Computed values

Compound & Symmetry & Case & measured & Theory & Remark & Result \\
\hline
Ga₃B₃As₄P₂ & #156 & - & - & SevenNet-l3i5 (machine-learned potential) & without LO-TO splitting & ω_max(Γ) 708 1/cm \\
NbFe₄Rh & #216 & spin-parallel state & - & DFT (LDA) & - & DOS near E_F (about ±0.2 eV) 1.239 states/eV per atom; spin polarisation near the Fermi level 2.32 %; largest on-site spin moment 1.502 μB \\
IrAlO4 & P-421m & - & - & TM & - & calculated E_g 0.00 eV \\
In₄AlN₅ & #8 & - & - & MS0 & - & calculated minimum vertical band gap 0.286 eV \\
Sc₆CuGa₂ & #189 & - & - & DFT (r2SCAN) & - & formation energy -0.39 eV/atom \\
MgCdZn₂O₄ & #25 & - & - & DFT-PBEsol & - & calculated E_g 0.70 eV \\
Y3Ru2Pb & P4/mmm & - & - & hybrid DFT (HSE06) & - & volume 22.2 Å3/atom \\
Ag2PtI3Br & Amm2 & - & - & DFT (r2SCAN) & - & volume 31.2 Å3/atom \\
ZrNi2Cd5 & I4/mmm & - & - & MACE-MPA-0 (machine-learned potential) & - & elastic stiffness coefficient c44 33.61 GPa; Poisson's ratio ν_H in the Hill approximation 0.349; longitudinal acoustic velocity (polycrystalline average) 3.659 km/s; transverse sound velocity v_t of the polycrystalline aggregate 1.761 km/s; θ_D from the mean sound velocity 222.5 K \\
Sc₆S₂OSe₆ & #44 & - & - & SevenNet-0 (machine-learned potential) & - & bulk elastic modulus 14 GPa \\
Ga (elemental gallium) & #166 & - & - & DFT (r2SCAN) & - & DOS near E_F (about ±0.4 eV) 0.228 states/eV per atom \\
Ti₄NiAg & #123 & - & - & hybrid DFT (HSE06) & without LO-TO splitting & ω_max(Γ) 328 1/cm \\
beta-GaS & P63/mmc & at 4 GPa & GaS (P63/mmc) at ambient pressure: smallest direct gap = 2.8 eV (298 K, approximate one-photon absorption edge) & HSE06+D3 & - & calculated minimum vertical band gap 2.754 eV \\
La₂Ru₂CPb₂ & #12 & pressure: 2 GPa & - & PET-OMat-S (machine-learned potential) & - & volume 22.6 Å3/atom \\
W₂Ru₅Ni & #38 & - & - & DFT (r2SCAN) & - & DOS near E_F (about ±0.2 eV) 0.638 states/eV per atom; Hill shear modulus 167.4 GPa; VRH Young's modulus 428.4 GPa; Poisson's ratio ν_H in the Hill approximation 0.279; longitudinal acoustic velocity (polycrystalline average) 6.219 km/s; transverse sound velocity v_t of the polycrystalline aggregate 3.441 km/s \\
LaLuO3 & P3m1 & -0.75% uniaxial strain along [11-20] & unstrained LaLuO3 (perovskite, Pnma): static permittivity = 22 (single crystal) & DFT-PBEsol & - & ε(0) 21.1 \\
GaTaO₄ (gallium orthotantalate) & #44 & - & - & DFT (r2SCAN) & - & volume 10.9 Å3/atom \\
Li6PO5I & F-43m & +1% biaxial strain in the (001) plane & - & DFT (LDA) & doubtful & harmonic mean of the directional hole effective masses 2.973 m0 \\
Bi₅SbS₄Te₅ & #156 & (0001) in-plane biaxial strain of +1% & - & PET-OMat-S+D3(BJ) (machine-learned potential) & - & E_strain 1.313 meV/atom; average of the two in-plane principal stresses (tension taken as positive) 0.708 GPa \\
Mg₂CdSnSe₄ & #25 & - & - & DFT-PBEsol & - & bulk elastic modulus 63 GPa \\
Cd₂PtSSe₂ & #164 & - & - & DFT-PBEsol & - & bulk elastic modulus 84 GPa \\
SrHfSe₃ (strontium hafnium selenide) & #63 & - & - & DFT (r2SCAN) & - & mass per unit volume 6.224 g/cm^3; average nearest-neighbor distance 2.738 Å; cell length a 10.15 Å; cell parameter along the b axis 10.20 Å; lattice constant c 10.37 Å; mean distance between the selenium site and the 2 closest atoms 2.641 Å \\
HfAuB₄ & #191 & - & - & DFT (r2SCAN) & - & DOS near E_F (about ±0.2 eV) 0.331 states/eV per atom \\
Ru₃Rh₂Co₂ & #166 & - & - & DFT-PBEsol & - & DOS near E_F (about ±0.2 eV) 1.320 states/eV per atom; spin polarisation near the Fermi level -7.99 %; largest on-site spin moment 1.522 μB \\
LaY₅As₆ & #12 & (010) in-plane biaxial strain of -1% & - & DFT (r2SCAN) & - & first-shell As bond distance (max.) 3.001 Å; strain perpendicular to the (010) plane 0.613 % \\
WAlO₄ & #8 & - & - & DFT-PBEsol & - & formation energy -2.45 eV/atom \\
Co₂B (dicobalt boride) & #140 & - & - & RPA@PBEsol & doubtful: it includes the strain energy of another functional's geometry & formation energy -0.16 eV/atom \\
Ni2Cu2In5Bi & P3m1 & - & - & DFT-PBEsol & - & formation energy -0.01 eV/atom \\
Ta₄IrCu₃ & #47 & under uniaxial strain of +0.75% in the [010] direction & - & DFT (r2SCAN) & - & DOS near E_F (about ±0.2 eV) 0.731 states/eV per atom; E_strain 0.172 meV/atom; σ_uniaxial (tensile > 0) 0.673 GPa \\
Mg3RuPd2InPb2 & Amm2 & - & - & HISS & - & volume 19.2 Å3/atom \\
MgSc₂Rh & #123 & - & - & DFT (LDA) & - & volume 18.9 Å3/atom \\
cubic monocalcium silicate perovskite & #221 & (001) in-plane biaxial strain of -0.75% & - & hybrid DFT (HSE06) & - & calculated minimum vertical band gap 7.036 eV; harmonic mean of the directional hole effective masses 0.873 m0; E_strain 1.472 meV/atom; average of the two in-plane principal stresses (tension taken as positive) -3.204 GPa \\